| Formula | Case | Method | Remark | Result |
|---|---|---|---|---|
| non-crystalline InGaZnO4 | Ga atom (bonded to 4 O; 3.23 Å from the defect) at interstitial H (charge -1; as H on metal; nearest metals Zn at 1.7 Å, Ga at 1.7 Å, Zn at 2.7 Å, Ga at 3.2 Å and Ga at 3.2 Å) | DFT-r2SCAN | such values missed their lab check; a learned potential made the glass; usually not the lowest form at this charge; the sign means little, as η is near 1 | ⁷¹Ga C_Q 11.0 MHz; EFG asymmetry parameter η 0.96 |
| clean Mo(110) surface | reaction BuSH → SBu* + H* (by S-H scission; BuSH = butanethiol), 1.12 nm² supercell | optB88-vdW//r2SCAN+rVV10 | r2SCAN+rVV10 missed its lab check on barriers | energy barrier with respect to the adsorbed state 0.18 eV; ETS − E(separated reactants) -1.67 eV |